DFT results

When an O atom (bonded to 2 In, 1 Ga and 1 Zn; 2.88 Å from the defect) at an O vacancy holding one H (charge -1; as H on metal; the missing O was bonded to 2 In and 2 Zn; nearest metals Zn at 1.8 Å, In at 2.1 Å, Zn at 2.1 Å, In at 2.4 Å and Ga at 3.3 Å) in a-InGaZnO4 (cooling rate 270 K/ps) is calculated with DFT (r2SCAN) (remark: such values missed their lab check; a learned potential made the glass; it may ionize in a larger cell; metals trap two of the electrons, and in HSE06 such forms are almost never as stable as charge +1), the quadrupole coupling C_Q of ¹⁷O is -2.43 MHz and the field-gradient asymmetry η is 0.51.